Simulation summary

Crystal, Space group, Case, Functional, Remark, Result
Ca2InPO2, "I4/mmm, tetragonal", -, MACE-MPA-0 (machine-learned potential), without LO-TO splitting, highest optical phonon frequency at Γ 419 1/cm
copper aluminum gallium oxide Cu2AlGaO4, "P-31m, trigonal", -, GGA-PBEsol, -, CBM effective mass 0.57 m_e
HgGaSeTe, "P-6m2, hexagonal", -, AM05, doubtful: it includes the strain energy of another functional's geometry, E_form -0.17 eV atom⁻¹
Pd3Co2NiSi3, Pm, on the lattice of Pd3Pt2NiSi3, DFT-LDA, -, density of states within about 0.2 eV of the Fermi energy 0.707 states/eV per atom; spin polarization around the Fermi energy -35.06 %; largest on-site spin moment 0.854 μ_B